wurtzite GaN (P63mc), As on N's site next to B on Ga's site, charge +1, spin 1/2, about Cs symmetry, nucleus: Ga with 4 N at 1.93 to 2.01 Å, 4.77 Å from the atom with the most spin, mean of 2 alike
functional: DD-PBE0 on HSE06 geometries
remark: the isotropic part lacks core polarization
⁶⁹Ga isotropic hyperfine coupling: 13.0 MHz
axial hyperfine coupling constant b of ⁶⁹Ga (with A∥ = a + 2b): 7.32 MHz

a free-standing (110) film of 4 cation layers cut from non-polar orthorhombic (Pbcn) Hf0.5Zr0.5O2, indexed on a 5.0 × 5.7 × 5.2 Å cell, Hf and Zr in alternate planes, with 2 H2O taken up on each face per 39 Å² cell
functional: r2SCAN+rVV10
remark: this method missed its lab check
γ_surf (mean of both faces, relative to the crystal and free H2O at 0 K): 0.08 J m-2
binding energy per adsorbed H2O relative to the pristine film (negative for favorable binding): -2.044 eV